First-principles data

formula  system  theory  remark  E(+1/0) − E_V, with E_V of amorphous Hf0.5Zr0.5O2 [eV]
V_O + F near the interface of a-Hf0.5Zr0.5O2 on a-SiO2  0.3 angstroms inside the Hf0.5Zr0.5O2 (amorphous) from interface 1  TASK  one site in one model; a metastable level in HSE06; the same calculation in HSE06 missed its lab check  4.47